Calculated properties

[r2SCAN] potassium indium iodide KInI3 [R-3, No. 148]: hole effective mass (harmonic mean over directions) = 0.928 m₀, Hill-averaged shear modulus GH = 4.51 GPa, E_VRH = 12.14 GPa, stiffness matrix element C11 = 19.96 GPa, stiffness matrix element C12 = 10.10 GPa
[HSE06+D3] CO [Pnma, No. 62] (remark: doubtful): hole effective mass (harmonic mean over directions) = 5.400 m₀
[PBEsol] ScSb3Se4Te2, free-standing 2D crystal, in-plane uniaxial ε = +1%, ⊥ shortest lattice translation: hole effective mass (harmonic mean over directions) = 0.583 m₀, energy relative to the unstrained structure = 0.509 meV atom⁻¹, in-plane uniaxial stress (+ tensile, − compressive) = 0.616 N/m
[TASK] yttrium rhodium hydride YRhH6 [R-3m, No. 166]: hole effective mass (harmonic mean over directions) = 0.277 m₀
[PBEsol] K3SbO4 [P-43n, No. 218], ε_biax = -4.5% in the (001) plane, all other strains zero (remark: doubtful): hole effective mass (harmonic mean over directions) = 4.526 m₀
[PBEsol] lanthanum tantalum oxide La4Ta2O11 [P-1, No. 2] (remark: doubtful): hole effective mass (harmonic mean over directions) = 2.404 m₀
[r2SCAN] LaLuAl2O6 [P4/mmm]: hole effective mass (harmonic mean over directions) = 0.839 m₀
[rVV10] C20H8F2Mn2O8S2 [P-1, No. 2] (remark: doubtful): hole effective mass (harmonic mean over directions) = 3.583 m₀
[vdW-DF3-opt1] Ag3P11 [Cm]: hole effective mass (harmonic mean over directions) = 0.372 m₀
[PBEsol] magnesium titanium bromide MgTiBr6 [R-3, No. 148]: hole effective mass (harmonic mean over directions) = 0.570 m₀, Hill-averaged shear modulus GH = 18.01 GPa, E_VRH = 43.70 GPa, stiffness matrix element C11 = 44.40 GPa, stiffness matrix element C12 = 9.13 GPa
[r2SCAN+D3(BJ)] cristobalite-type PNO [I2_12_12_1, No. 24]: hole effective mass (harmonic mean over directions) = 2.091 m₀
[LDA] MgIn2Se2Te2 [C2, No. 5] (remark: doubtful): hole effective mass (harmonic mean over directions) = 0.252 m₀
[r2SCAN] ordered Sr0.5Ca0.5SO4 [R-3, No. 148]: hole effective mass (harmonic mean over directions) = 2.828 m₀, Hill-averaged shear modulus GH = 28.74 GPa, E_VRH = 74.31 GPa, stiffness matrix element C11 = 101.5 GPa, stiffness matrix element C12 = 50.32 GPa
[rVV10] CH8N4O4Se [P-1], on the lattice of CH8N4O4S (remark: doubtful): hole effective mass (harmonic mean over directions) = 4.493 m₀
[LDA] KScSeTe [R3m, No. 160]: hole effective mass (harmonic mean over directions) = 0.284 m₀
[PBEsol] scandium gallium tungsten oxide ScGaWO6 [P-31c, No. 163] (remark: doubtful): hole effective mass (harmonic mean over directions) = 2.819 m₀